First-principles data

Q: What does r²SCAN give for O vacancy decorated with 2 H atoms near the amorphous Al2O3/amorphous InGaZnO4 interface (depth in a-Al2O3 = 1.4 Å, relative to interface 2) (remark: one site in one model; the passivant doesn't stay bonded at the defect; this method missed its lab check)?
A: The O-H bond length (charge state +4) is 1.003 Å, the harmonic O-H stretch wavenumber (charge state +4) is 2913 cm-1, the anharmonic O-H stretch wavenumber (charge state +4) is 2434 cm-1, the harmonic O-D stretch wavenumber (charge state +4) is 2121 cm-1 and the anharmonic O-D stretch wavenumber (charge state +4) is 1878 cm-1.

Task: estimate the r²SCAN result for defect complex of Sn_Ga and H near the interface of amorphous HfO2 on amorphous InGaZnO4 (depth in a-InGaZnO4 = 2.9 Å, relative to interface 1) (remark: one site in one model; this method missed its lab check).
Answer: O-H bond length (charge state +2) 1.005 Å, harmonic O-H stretch wavenumber (charge state +2) 2913 cm-1, anharmonic O-H stretch wavenumber (charge state +2) 2461 cm-1, harmonic O-D stretch wavenumber (charge state +2) 2121 cm-1 and anharmonic O-D stretch wavenumber (charge state +2) 1889 cm-1

Task: estimate the r²SCAN result for an O vacancy with added 2 H near the interface of amorphous Al2O3 on amorphous InGa3Zn2O8 (0.4 Å into the amorphous Al2O3 from interface 2) (remark: one site in one model; the passivant doesn't stay bonded at the defect; this method missed its lab check).
Answer: O-H bond length (charge state +4) 0.979 Å, harmonic O-H stretch wavenumber (charge state +4) 3439 cm-1, anharmonic O-H stretch wavenumber (charge state +4) 3172 cm-1, harmonic O-D stretch wavenumber (charge state +4) 2504 cm-1 and anharmonic O-D stretch wavenumber (charge state +4) 2363 cm-1

Task: estimate the r²SCAN result for defect complex of Al_Ga and H near the interface of amorphous SiO2 on amorphous InGaZnO4 (depth in a-InGaZnO4 = 0.3 Å, relative to interface 1) (remark: one site in one model; this method missed its lab check).
Answer: O-H bond length (charge state +1) 1.010 Å, harmonic O-H stretch wavenumber (charge state +1) 2825 cm-1, anharmonic O-H stretch wavenumber (charge state +1) 2353 cm-1, harmonic O-D stretch wavenumber (charge state +1) 2056 cm-1 and anharmonic O-D stretch wavenumber (charge state +1) 1811 cm-1

Task: estimate the r²SCAN result for a Si dangling bond (backed by three O) with added OH near the interface of SiO2 on the polar faces of 4H-SiC (4.6 Å into a-SiO2 from interface 1, SiO2/4H-SiC(0001) (Si face)) (remark: one site in one model; this method missed its lab check).
Answer: O-H bond length (charge state 0) 0.967 Å, harmonic O-H stretch wavenumber (charge state 0) 3675 cm-1, anharmonic O-H stretch wavenumber (charge state 0) 3451 cm-1, harmonic O-D stretch wavenumber (charge state 0) 2675 cm-1 and anharmonic O-D stretch wavenumber (charge state 0) 2557 cm-1

Q: What does r²SCAN give for an O dangling bond (backed by one Si) with added H near the interface of SiO2 on Si0.75Ge0.25(001) strained to Si (depth in a-SiO2 = 5.4 Å, relative to interface 1) (remark: one site in one model; this method missed its lab check)?
A: The O-H bond length (charge state 0) is 0.963 Å, the harmonic O-H stretch wavenumber (charge state 0) is 3754 cm-1, the anharmonic O-H stretch wavenumber (charge state 0) is 3550 cm-1, the harmonic O-D stretch wavenumber (charge state 0) is 2733 cm-1 and the anharmonic O-D stretch wavenumber (charge state 0) is 2625 cm-1.

Task: estimate the r²SCAN result for Ga_In + H near the a-Al2O3/bixbyite-In2O3(001) interface (3.7 Å from interface 1, on the bixbyite In2O3 side) (remark: one site in one model; this method missed its lab check).
Answer: O-H bond length (charge state +1) 0.982 Å, harmonic O-H stretch wavenumber (charge state +1) 3394 cm-1, anharmonic O-H stretch wavenumber (charge state +1) 3140 cm-1, harmonic O-D stretch wavenumber (charge state +1) 2471 cm-1 and anharmonic O-D stretch wavenumber (charge state +1) 2336 cm-1

Q: What does r²SCAN give for a regular Si-Si bond with added H and OH near the interface of SiO2 on Si(001) (model 2) (located in Si, interface 1 at a distance of 1.9 Å) (remark: one site in one model; this method missed its lab check)?
A: The O-H bond length (charge state 0) is 0.967 Å, the harmonic O-H stretch wavenumber (charge state 0) is 3678 cm-1, the anharmonic O-H stretch wavenumber (charge state 0) is 3469 cm-1, the harmonic O-D stretch wavenumber (charge state 0) is 2677 cm-1 and the anharmonic O-D stretch wavenumber (charge state 0) is 2566 cm-1.